InGaSeTe, Pb substituting for In in a sheet, 1 in 9 by r2SCAN → substitutional energy 1.2 eV
AuIn2 (space group Fm-3m), Mn substituting for Au, 1 in 8 by r2SCAN (remark: doubtful: a missing or small moment may come from starting with too little spin, or none) → substitutional energy 2.5 eV
roquesite (copper indium sulfide), bismuth substitutional on sulfur, 1 in 16 by LDA (remark: doubtful: it includes the strain energy of another functional's geometry) → substitutional energy 2.3 eV
zinc silicate phase II, platinum substitutional on zinc, 1 in 8 by LDA (remark: doubtful: it includes the strain energy of another functional's geometry) → substitutional energy 5.6 eV
tin disulfide (space group #141), rhenium substitutional on tin, 1 in 8 by N12 → substitutional energy 1.1 eV
Ba2HgSbBi (space group #36), germanium substitutional on antimony, 1 in 6 by HSE06 (remark: doubtful) → substitutional energy 1.7 eV
Hf3Zr2Se6Te4 (space group P3m1), V substituting for Zr (site 1 of 2), 1 in 6 by PBEsol (remark: doubtful: it includes the strain energy of another functional's geometry) → substitutional energy 2.1 eV
Ga7As4Sb3 (space group #1), selenium substitutional on antimony (site 1 of 3), 1 in 6 by HSE06 (remark: doubtful) → substitutional energy 0.1 eV
Cu3SbTe4 (space group #31), bismuth substitutional on antimony, 1 in 4 by MACE-MPA-0 (machine-learned potential) → substitutional energy 0.0 eV
InGaS3 (space group P61), Pb substituting for In, 1 in 6 by HSE06 (remark: doubtful: it includes the strain energy of another functional's geometry) → substitutional energy 1.7 eV
MgNiN (space group #131), manganese substitutional on magnesium, 1 in 8 by r2SCAN (remark: doubtful: it includes the strain energy of another functional's geometry) → substitutional energy 0.7 eV
Zr5FeSb3 (space group #193), lead substitutional on antimony, 1 in 12 by r2SCAN (remark: doubtful) → substitutional energy 1.0 eV
W2Cr2CN3 (space group #187), silicon substitutional on carbon, 1 in 4 by PBEsol → substitutional energy 1.3 eV
alpha-gallium oxide, palladium substitutional on gallium, 1 in 16 by r²SCAN+D3(BJ)-ATM → substitutional energy 5.0 eV
MgLa2Zn3In4 (space group C222), Ge substituting for In (site 2 of 3), 1 in 12 by PET-OMAD-S (machine-learned potential) → substitutional energy 0.0 eV
Mo3NiB3 (space group #63), tantalum substitutional on molybdenum (15-fold site), 1 in 18 by r²SCAN+rVV10 → substitutional energy -0.8 eV
Zn6SeTe5 (space group #25), aluminum substitutional on zinc (site 1 of 4), 1 in 12 by r2SCAN (remark: doubtful) → substitutional energy 1.3 eV
In2MnZr2S6 (space group #12), lead substitutional on indium, 1 in 6 by HSE06 (remark: not the ground state) → substitutional energy 0.8 eV
Ni2Ge (space group P63/mmc), Fe substituting for Ni (11-fold site), 1 in 24 by r2SCAN → substitutional energy 0.8 eV
Pb6SSe3Te2 (space group Pmm2), Bi substituting for Pb (site 1 of 6), 1 in 24 by AM05 (remark: doubtful: it includes the strain energy of another functional's geometry) → substitutional energy 0.4 eV
Sc4BBr3Cl2 (space group #2), sulfur substitutional on bromine (site 1 of 2), 1 in 9 by PBEsol → substitutional energy 0.0 eV
In7N6As (space group P1), O substituting for N (site 3 of 6), 1 in 12 by MACE-MPA-0 (machine-learned potential) → substitutional energy -2.8 eV
SrPtGa3 (space group #107), silver substitutional on platinum, 1 in 5 by SG4 (remark: doubtful: it includes the strain energy of another functional's geometry) → substitutional energy 1.4 eV
L11 PtCu (space group R-3m), Pb substituting for Cu, 1 in 16 by r2SCAN → substitutional energy 0.8 eV
Y2Ir4RhB4 (space group Fmmm), Pd substituting for Ir (site 1 of 2), 1 in 12 by BEEF-vdW (remark: doubtful: it includes the strain energy of another functional's geometry) → substitutional energy 0.8 eV
lutetium pyrosilicate (space group #12), selenium substitutional on oxygen (site 3 of 3), 1 in 28 by SevenNet-l3i5+D3(BJ) (machine-learned potential) → substitutional energy 5.3 eV
sodium metathioborate (space group #167), oxygen substitutional on sulfur (2-fold site), 1 in 24 by HSE06 → substitutional energy -3.0 eV
Ti6Rh7Al16 (space group Fm-3m), Ge substituting for Al (9-fold site), 1 in 16 by MACE-MPA-0 (machine-learned potential) → substitutional energy 0.2 eV
zinc-blende boron nitride, tin substitutional on boron, 1 in 27 by optPBE-vdW → substitutional energy 13.3 eV
Si3GeSn2 (space group #156), lead substitutional on silicon (site 5 of 6), 1 in 18 by r2SCAN → substitutional energy 0.8 eV
La2Y2Lu2O9 (space group #164), hafnium substitutional on yttrium, 1 in 6 by HSE06 → substitutional energy 1.7 eV
Mg2Pt9Ag (space group #123), indium substitutional on magnesium, 1 in 8 by HSE06 → substitutional energy 0.8 eV